Simulation summary

ωB97X-D3(BJ) gives the reactant complex of the gas-phase ligand exchange Ir(acac)(CO)2 + Al(CH3)2Cl → IrCl(CO)2 + Al(acac)(CH3)2 (singlet; acac: acetylacetonate) a scissile Ir–O bond distance of 2.07 Å, a Mayer bond order of the Ir–O bond broken in the reaction of 0.72, a scissile Al–Cl bond distance of 2.17 Å, a Mayer bond order of the Al–Cl bond broken in the reaction of 0.98, an Ir–Cl distance (bond formed in the reaction) of 3.54 Å and an iridium-chlorine bond order from Mayer analysis for the bond that the reaction forms of 0.05.
ωB97X-D3(BJ) predicts that an intermediate of the gas-phase silylation Ir(acac)(CO)2 + Si2H6 → Ir(SiH3)(CO)2 + SiH3OC(CH3)(CHC(CH3)(O)) (singlet, whose only reacting bonds are the old Ir-O and the new Ir-Si; acac: acetylacetonate) has a scissile Ir–O bond distance of 2.07 Å, a Mayer bond order of the Ir–O bond broken in the reaction of 0.75, a scissile Si–Si bond distance of 3.14 Å, a MBO of the breaking Si–Si bond of 0.13, an Ir–Si distance (bond formed in the reaction) of 2.40 Å and an iridium-silicon bond order from Mayer analysis for the bond that the reaction forms of 0.82.